Computed values

monoclinic HfO₂ (P21/c) missing 3.12% of its O atoms, with the resulting vacancies uncompensated, clamped to the polar phase's (111) plane at 0% biaxial strain, in its own lowest orientation, Hf32O62 cell / HSE06 on r²SCAN+rVV10 geometries (remark: not checked against measurements; the monoclinic phase is strongly distorted) / film energy relative to the polar orthorhombic phase (Pca2_1) film 16.0 meV per formula unit
O-deficient, Sr-doped monoclinic Hf₀.₅Zr₀.₅O₂ (P21/c), 3.12% of cation sites holding Sr and 1.56% of O sites empty for charge neutrality, clamped to the polar phase's (001) plane at +2% biaxial strain, in its own lowest orientation, one quasi-random Zr16Hf15SrO63 cell / r²SCAN+rVV10 (remark: not checked against measurements) / film energy relative to the polar orthorhombic phase (Pca2_1) film -54.9 meV per formula unit
tetragonal (P42/nmc) phase of Hf₀.₅Zr₀.₅O₂ doped with Ba on 3.12% of cation sites, with 1.56% of the O sites vacant for charge compensation, clamped to the polar phase's (111) plane at +3% biaxial strain, in its own lowest orientation, one quasi-random Zr16Hf15BaO63 cell / r2SCAN (remark: the same calculation in r2SCAN+rVV10 missed its lab check; the tetragonal cell is distorted, and is tetragonal only on average) / film energy relative to the polar orthorhombic phase (Pca2_1) film 28.1 meV per formula unit
tetragonal polymorph of HfO₂ (P42/nmc) with tin replacing 6.25% of the host cations, clamped to the polar phase's (111) plane at -2% biaxial strain, in its own lowest orientation, one quasi-random Hf30Sn2O64 cell / LDA (remark: the same calculation in r2SCAN+rVV10 missed its lab check; the tetragonal cell is distorted, and is tetragonal only on average) / film energy relative to the polar orthorhombic phase (Pca2_1) film 28.1 meV per formula unit